DFT results

intermetallic LaYOs₄ (space group #216), neutral Y vacancy, 48-atom cell, chemical potentials of the pure elements
functional: PBEsol
ΔE_f: 4.44 eV

dicalcium plumbide (space group #62), (100) facet, film 14.7 angstroms in thickness
functional: vdW-DF2
E_vac − E_CBM: 2.93 eV

ordered Ge₁.₅Si₁.₅N₄ (space group #146), In substitutional on Ge, 1 in every 6 substituted
functional: MACE-MPA-0+D3(BJ) (machine-learned potential)
substitutional energy: 2.04 eV

strontium bismuth oxide SrBi₂O₄ (space group #12), Lu substitutional on Sr, 1 in every 4 substituted
functional: r2SCAN+D3(BJ)
substitutional energy: -0.53 eV